Computed values

Formula	Symmetry	Theory	Result
TbHo2TmN4	P2/m	r2SCAN	DOS effective mass m_d* of the conduction band 0.55 m_e; effective density of states in the conduction band at 300 K 1e+19 cm⁻³; ΔE to next CB 0.00 eV; hole effective mass m_p* 0.49 m_e; density-of-states mass m_d* for holes 1.1 m_e; valence-band effective DOS at 300 K 2.9e+19 cm⁻³
Ba2GaBi5	I4mm	r2SCAN+rVV10	Ba 5p orbital occupancy per atom 6.0; normalized first moment of the occupied Ba 5p projected density of states about E_F -14.09 eV; Ga 4s orbital occupancy per atom 1.7; normalized first moment of the occupied Ga 4s projected density of states about E_F -5.12 eV; Ga 4p orbital occupancy per atom 1.9; Bi 6s orbital occupancy per atom 1.9
Hf2Be2Tl	Cmmm	r2SCAN	unscreened Drude plasma energy 3.83 eV; minimum unscreened ħω_p over polarizations 2.82 eV; energy of the lowest-lying plasmon 15.86 eV; solar-weighted absorptance of an optically thick sample 46 %; luminous transmittance T_lum for a 10 nm thin film 26 %; width of the hyperbolic frequency range 0.00 eV
WFeRuIr	Pmmm	r2SCAN	R at λ = 450 nm 63 %; R at λ = 550 nm 64 %; R at λ = 633 nm 64 %; R at λ = 650 nm 64 %
C3H6N8	P-1	r2SCAN+rVV10	nearest-neighbour bond length d(H–N) 1.01 angstrom; nearest-neighbour bond length d(C–N) 1.31 angstrom
C12H12N2S2	P2_1	r2SCAN+rVV10 shifted to the HSE06 gap	optical absorption edge at 1 μm⁻¹ (direct transitions only) 3.80 eV; theoretical offset of the absorption onset above the band gap 0.08 eV; optical absorption edge at 10 μm⁻¹ (direct transitions only) 3.95 eV; optical absorption coefficient for vertical transitions at a wavelength of 589 nm 0.00 per μm; maximum theoretical PV efficiency for a 0.5-micrometer-thick absorber (direct absorption only) 0.3 %
FePdSi	P4/nmm	r2SCAN	average Bader charge of Fe 0.13 e; average Bader charge of Pd -0.39 e; average Bader charge of Si 0.26 e
Ba2Sb	Cmcm	r2SCAN+rVV10	net spin magnetisation including spin-orbit coupling 0.89 μB per formula unit
CoMn3O8	P63mc	r2SCAN+U	valence-band effective DOS at 300 K 5.7e+20 cm⁻³; E(VB) − E(VB−1) in the spin channel of the valence-band maximum 0.00 eV; splitting between the highest spin-up and highest spin-down valence states 0.59 eV
CaLa2CoBi	P4/mmm	r2SCAN+rVV10	theoretical band gap including spin-orbit coupling 0.00 eV
(NH4)2PO3F	Pna2_1	r2SCAN+rVV10	density 1.69 g/cc
Ti3Pd4Zn2	C2/m	r2SCAN	formation enthalpy -0.53 eV atom⁻¹